At the r2SCAN meta-GGA level, Ta2NbC3 (Immm) shows a plasma energy ħω_p of 7.41 eV, a Fermi velocity v$_{F}$ (rms) of 8.96 ×10⁵ m/s, a product of electrical resistivity ρ and carrier mean free path λ of 8.18 ×10⁻¹⁶ Ω m², an ω$_{p}$,min of 6.92 eV, a largest principal value of ω$_{p}$ of 8.05 eV and a resistivity scaling figure of merit ρλ for the best axis of 7.00 ×10⁻¹⁶ Ω m².
According to r2SCAN meta-GGA, YRh$_{2}$Ir (R$\bar{3}$m, #166) has a plasma energy ħω_p of 3.41 eV, a Fermi velocity v$_{F}$ (rms) of 3.02 ×10⁵ m/s, a product of electrical resistivity ρ and carrier mean free path λ of 13.8 ×10⁻¹⁶ Ω m², an ω$_{p}$,min of 3.24 eV, a largest principal value of ω$_{p}$ of 3.49 eV and a resistivity scaling figure of merit ρλ for the best axis of 13.6 ×10⁻¹⁶ Ω m².